DFT results

* Na₂Se₄TaV(112̄0) (space group P6̄m2), 5.2 Å thin film: DFT-PBEsol work function 4.08 eV
* IrMoTaTi(110) (space group F4̄3m), 8.9 Å thin film: DFT-PBEsol work function 4.70 eV
* Au₃Mg₂Ti(110) (space group P4/mmm), 8.9 Å thin film: mBEEF work function 4.19 eV
* Co2Pt, (110) film, about 7 Å thick ({100} on the underlying cubic axes): DFT-r2SCAN work function 4.88 eV
* As₂BaNbRh(100) (space group I4̄m2), 6.1 Å thin film: WC work function 3.16 eV
* CmPd3 (space group Pm-3m), (111) surface, 7.1 Å film: DFT-r2SCAN (remark: not the ground state) work function 3.98 eV
* CoPdNi3 (space group R3m), (11-20) surface, 7.6 Å film: DFT-PBEsol work function 4.64 eV
* Al₅Sc₆Zn(010) (space group Cmmm), 7.1 Å thin film: SG4 work function 4.01 eV
* Ag₄Al₅(100) (space group P1̄), 12.1 Å thin film: DFT-r2SCAN work function 4.21 eV
* LaMgPt(100) (space group P4/nmm), 6.3 Å thin film: DFT-r2SCAN work function 3.24 eV
* SnZr₂(110) (space group I4/mmm), 13.1 Å thin film: WC work function 3.90 eV
* CuRh₄(101̄1) (space group R3̄m), 4.6 Å thin film: DFT-r2SCAN work function 4.94 eV